Calculated properties

compound  space group  system  functional  remark  result
V2HfO6  Pbcn  temperature: 300, mass of: Hf, mass: 50.9  Boltzmann equation in the hybrid HSE06, with Hf's mass set to 50.9  without scattering by spins  average κL at 300 K (HSE06 BTE, one element's mass modified) 4.26 W/m·K; κL along the highest-κL direction with one element's mass modified (BTE, HSE06, 300 K) 4.83 W/m·K; smallest eigenvalue of κ_lat (HSE06, phonon BTE, T = 300 K, one element's mass altered) 3.93 W/m·K; lattice thermal conductivity anisotropy ratio κ_max/κ_min at 300 K (BTE, HSE06, one element's mass changed) 1.23; mean lattice thermal conductivity κl at 300 K from HSE06 Boltzmann transport, with all elements monoisotopic and one assigned a different mass 4.29 W/m·K; κL along a at 300 K (HSE06 BTE, one element's mass changed) 3.93 W/m·K
GdLaO2  R-3m  temperature: 300, mass of: O, mass: 48.0  Boltzmann equation in the hybrid HSE06, with O's mass set to 48  without scattering by electrons or spins, k-mesh untested; metallic, and in good metals electrons carry most of the heat; the lattice part leaves out scattering by electrons, so may be too high  average κL at 300 K (HSE06 BTE, one element's mass modified) 12.06 W/m·K; κL along the highest-κL direction with one element's mass modified (BTE, HSE06, 300 K) 13.80 W/m·K; smallest eigenvalue of κ_lat (HSE06, phonon BTE, T = 300 K, one element's mass altered) 8.58 W/m·K; lattice thermal conductivity anisotropy ratio κ_max/κ_min at 300 K (BTE, HSE06, one element's mass changed) 1.61; mean lattice thermal conductivity κl at 300 K from HSE06 Boltzmann transport, with all elements monoisotopic and one assigned a different mass 12.19 W/m·K; κL along a at 300 K (HSE06 BTE, one element's mass changed) 13.80 W/m·K
Nd2Si2O7  C2/m  temperature: 300, mass of: Nd, mass: 88.9  Boltzmann equation in the hybrid HSE06, with Nd's mass set to 88.9  -  average κL at 300 K (HSE06 BTE, one element's mass modified) 6.35 W/m·K; κL along the highest-κL direction with one element's mass modified (BTE, HSE06, 300 K) 8.70 W/m·K; smallest eigenvalue of κ_lat (HSE06, phonon BTE, T = 300 K, one element's mass altered) 4.31 W/m·K; lattice thermal conductivity anisotropy ratio κ_max/κ_min at 300 K (BTE, HSE06, one element's mass changed) 2.02; mean lattice thermal conductivity κl at 300 K from HSE06 Boltzmann transport, with all elements monoisotopic and one assigned a different mass 6.39 W/m·K; average fractional linewidth Γ/ω at T = 300 K from the HSE06 phonon BTE with a fictitious mass for one atomic species 2.14 %
Cr2UO6  P-31m  temperature: 300, mass of: U, mass: 48.0  Boltzmann equation in the hybrid HSE06, with U's mass set to 48  without scattering by spins  average κL at 300 K (HSE06 BTE, one element's mass modified) 32.33 W/m·K; κL along the highest-κL direction with one element's mass modified (BTE, HSE06, 300 K) 32.59 W/m·K; smallest eigenvalue of κ_lat (HSE06, phonon BTE, T = 300 K, one element's mass altered) 31.81 W/m·K; lattice thermal conductivity anisotropy ratio κ_max/κ_min at 300 K (BTE, HSE06, one element's mass changed) 1.02; mean lattice thermal conductivity κl at 300 K from HSE06 Boltzmann transport, with all elements monoisotopic and one assigned a different mass 32.61 W/m·K; κL along a at 300 K (HSE06 BTE, one element's mass changed) 32.59 W/m·K
CuIn2Se3I  Cm  temperature: 300, mass of: I, mass: 19.0  Boltzmann equation in the hybrid HSE06, with I's mass set to 19  -  average κL at 300 K (HSE06 BTE, one element's mass modified) 3.24 W/m·K; κL along the highest-κL direction with one element's mass modified (BTE, HSE06, 300 K) 4.77 W/m·K; smallest eigenvalue of κ_lat (HSE06, phonon BTE, T = 300 K, one element's mass altered) 2.20 W/m·K; lattice thermal conductivity anisotropy ratio κ_max/κ_min at 300 K (BTE, HSE06, one element's mass changed) 2.17; mean lattice thermal conductivity κl at 300 K from HSE06 Boltzmann transport, with all elements monoisotopic and one assigned a different mass 3.26 W/m·K; average fractional linewidth Γ/ω at T = 300 K from the HSE06 phonon BTE with a fictitious mass for one atomic species 2.69 %
InYO3  R-3  temperature: 300, mass of: Y, mass: 45.0  Boltzmann equation in the hybrid HSE06, with Y's mass set to 45  -  average κL at 300 K (HSE06 BTE, one element's mass modified) 9.93 W/m·K; κL along the highest-κL direction with one element's mass modified (BTE, HSE06, 300 K) 10.20 W/m·K; smallest eigenvalue of κ_lat (HSE06, phonon BTE, T = 300 K, one element's mass altered) 9.37 W/m·K; lattice thermal conductivity anisotropy ratio κ_max/κ_min at 300 K (BTE, HSE06, one element's mass changed) 1.09; mean lattice thermal conductivity κl at 300 K from HSE06 Boltzmann transport, with all elements monoisotopic and one assigned a different mass 9.93 W/m·K; average fractional linewidth Γ/ω at T = 300 K from the HSE06 phonon BTE with a fictitious mass for one atomic species 2.00 %
ZnBeSi2As4  I-42m  temperature: 300, mass of: Si, mass: 72.6  Boltzmann equation in the hybrid HSE06, with Si's mass set to 72.6  -  average κL at 300 K (HSE06 BTE, one element's mass modified) 35.45 W/m·K; κL along the highest-κL direction with one element's mass modified (BTE, HSE06, 300 K) 38.06 W/m·K; smallest eigenvalue of κ_lat (HSE06, phonon BTE, T = 300 K, one element's mass altered) 30.24 W/m·K; lattice thermal conductivity anisotropy ratio κ_max/κ_min at 300 K (BTE, HSE06, one element's mass changed) 1.26; mean lattice thermal conductivity κl at 300 K from HSE06 Boltzmann transport, with all elements monoisotopic and one assigned a different mass 36.63 W/m·K; average fractional linewidth Γ/ω at T = 300 K from the HSE06 phonon BTE with a fictitious mass for one atomic species 0.35 %
zircon-type TaBO4  -  temperature: 300, mass of: Ta, mass: 45.0  Boltzmann equation in the hybrid HSE06, with Ta's mass set to 45  -  average κL at 300 K (HSE06 BTE, one element's mass modified) 61.48 W/m·K; κL along the highest-κL direction with one element's mass modified (BTE, HSE06, 300 K) 77.56 W/m·K; smallest eigenvalue of κ_lat (HSE06, phonon BTE, T = 300 K, one element's mass altered) 53.44 W/m·K; lattice thermal conductivity anisotropy ratio κ_max/κ_min at 300 K (BTE, HSE06, one element's mass changed) 1.45; mean lattice thermal conductivity κl at 300 K from HSE06 Boltzmann transport, with all elements monoisotopic and one assigned a different mass 61.90 W/m·K; average fractional linewidth Γ/ω at T = 300 K from the HSE06 phonon BTE with a fictitious mass for one atomic species 0.49 %
karrooite (Ti2MgO5)  Cmcm  temperature: 300, mass of: Ti, mass: 178.5  Boltzmann equation in the hybrid HSE06, with Ti's mass set to 178.5  -  average κL at 300 K (HSE06 BTE, one element's mass modified) 8.45 W/m·K; κL along the highest-κL direction with one element's mass modified (BTE, HSE06, 300 K) 10.21 W/m·K; smallest eigenvalue of κ_lat (HSE06, phonon BTE, T = 300 K, one element's mass altered) 6.74 W/m·K; lattice thermal conductivity anisotropy ratio κ_max/κ_min at 300 K (BTE, HSE06, one element's mass changed) 1.52; mean lattice thermal conductivity κl at 300 K from HSE06 Boltzmann transport, with all elements monoisotopic and one assigned a different mass 8.53 W/m·K; average fractional linewidth Γ/ω at T = 300 K from the HSE06 phonon BTE with a fictitious mass for one atomic species 3.11 %
ZnBeSi2N4  I-4  temperature: 300, grain: 20, mass of: Zn, mass: 28.0  Boltzmann equation in the hybrid HSE06, with Zn's mass set to 28  -  average κL at 300 K (HSE06 BTE, one element's mass modified) 79.25 W/m·K; κL along the highest-κL direction with one element's mass modified (BTE, HSE06, 300 K) 90.56 W/m·K; smallest eigenvalue of κ_lat (HSE06, phonon BTE, T = 300 K, one element's mass altered) 73.59 W/m·K; lattice thermal conductivity anisotropy ratio κ_max/κ_min at 300 K (BTE, HSE06, one element's mass changed) 1.23; mean lattice thermal conductivity κl at 300 K from HSE06 Boltzmann transport, with all elements monoisotopic and one assigned a different mass 83.10 W/m·K; average fractional linewidth Γ/ω at T = 300 K from the HSE06 phonon BTE with a fictitious mass for one atomic species 0.34 %
Zn2PbSiN4  Pmn21  temperature: 300, mass of: Pb, mass: 118.7  Boltzmann equation in the hybrid HSE06, with Pb's mass set to 118.7  -  average κL at 300 K (HSE06 BTE, one element's mass modified) 31.51 W/m·K; κL along the highest-κL direction with one element's mass modified (BTE, HSE06, 300 K) 34.08 W/m·K; smallest eigenvalue of κ_lat (HSE06, phonon BTE, T = 300 K, one element's mass altered) 26.70 W/m·K; lattice thermal conductivity anisotropy ratio κ_max/κ_min at 300 K (BTE, HSE06, one element's mass changed) 1.28; mean lattice thermal conductivity κl at 300 K from HSE06 Boltzmann transport, with all elements monoisotopic and one assigned a different mass 32.53 W/m·K; average fractional linewidth Γ/ω at T = 300 K from the HSE06 phonon BTE with a fictitious mass for one atomic species 0.77 %
chalcopyrite AlAgSe2  -  temperature: 300, mass of: Ag, mass: 6.9  Boltzmann equation in the hybrid HSE06, with Ag's mass set to 6.9  -  average κL at 300 K (HSE06 BTE, one element's mass modified) 4.15 W/m·K; κL along the highest-κL direction with one element's mass modified (BTE, HSE06, 300 K) 4.23 W/m·K; smallest eigenvalue of κ_lat (HSE06, phonon BTE, T = 300 K, one element's mass altered) 4.01 W/m·K; lattice thermal conductivity anisotropy ratio κ_max/κ_min at 300 K (BTE, HSE06, one element's mass changed) 1.05; mean lattice thermal conductivity κl at 300 K from HSE06 Boltzmann transport, with all elements monoisotopic and one assigned a different mass 4.24 W/m·K; average fractional linewidth Γ/ω at T = 300 K from the HSE06 phonon BTE with a fictitious mass for one atomic species 4.66 %
CoCuAg2O4  P2/m  temperature: 300, mass of: Cu, mass: 197.0  Boltzmann equation in the hybrid HSE06, with Cu's mass set to 197  without scattering by spins, k-mesh untested  average κL at 300 K (HSE06 BTE, one element's mass modified) 31.45 W/m·K; κL along the highest-κL direction with one element's mass modified (BTE, HSE06, 300 K) 37.95 W/m·K; smallest eigenvalue of κ_lat (HSE06, phonon BTE, T = 300 K, one element's mass altered) 23.37 W/m·K; lattice thermal conductivity anisotropy ratio κ_max/κ_min at 300 K (BTE, HSE06, one element's mass changed) 1.62; mean lattice thermal conductivity κl at 300 K from HSE06 Boltzmann transport, with all elements monoisotopic and one assigned a different mass 32.56 W/m·K; κL along a at 300 K (HSE06 BTE, one element's mass changed) 23.38 W/m·K
SnAgF6  P-1  temperature: 300, mass of: Sn, mass: 47.9  Boltzmann equation in the hybrid HSE06, with Sn's mass set to 47.9  without scattering by spins  average κL at 300 K (HSE06 BTE, one element's mass modified) 1.75 W/m·K; κL along the highest-κL direction with one element's mass modified (BTE, HSE06, 300 K) 2.45 W/m·K; smallest eigenvalue of κ_lat (HSE06, phonon BTE, T = 300 K, one element's mass altered) 0.89 W/m·K; lattice thermal conductivity anisotropy ratio κ_max/κ_min at 300 K (BTE, HSE06, one element's mass changed) 2.73; mean lattice thermal conductivity κl at 300 K from HSE06 Boltzmann transport, with all elements monoisotopic and one assigned a different mass 1.75 W/m·K; κL along a at 300 K (HSE06 BTE, one element's mass changed) 1.90 W/m·K
LuAuO2  R-3m  temperature: 300, mass of: Au, mass: 63.5  Boltzmann equation in the hybrid HSE06, with Au's mass set to 63.5  -  average κL at 300 K (HSE06 BTE, one element's mass modified) 20.01 W/m·K; κL along the highest-κL direction with one element's mass modified (BTE, HSE06, 300 K) 24.19 W/m·K; smallest eigenvalue of κ_lat (HSE06, phonon BTE, T = 300 K, one element's mass altered) 17.93 W/m·K; lattice thermal conductivity anisotropy ratio κ_max/κ_min at 300 K (BTE, HSE06, one element's mass changed) 1.35; mean lattice thermal conductivity κl at 300 K from HSE06 Boltzmann transport, with all elements monoisotopic and one assigned a different mass 20.02 W/m·K; average fractional linewidth Γ/ω at T = 300 K from the HSE06 phonon BTE with a fictitious mass for one atomic species 1.70 %
B20 RuSi  -  temperature: 300, mass of: Ru, mass: 39.2  Boltzmann equation in the hybrid HSE06, with Ru's mass set to 39.2  -  average κL at 300 K (HSE06 BTE, one element's mass modified) 24.42 W/m·K; κL along the highest-κL direction with one element's mass modified (BTE, HSE06, 300 K) 24.42 W/m·K; smallest eigenvalue of κ_lat (HSE06, phonon BTE, T = 300 K, one element's mass altered) 24.42 W/m·K; lattice thermal conductivity anisotropy ratio κ_max/κ_min at 300 K (BTE, HSE06, one element's mass changed) 1.00; mean lattice thermal conductivity κl at 300 K from HSE06 Boltzmann transport, with all elements monoisotopic and one assigned a different mass 25.67 W/m·K; average fractional linewidth Γ/ω at T = 300 K from the HSE06 phonon BTE with a fictitious mass for one atomic species 0.42 %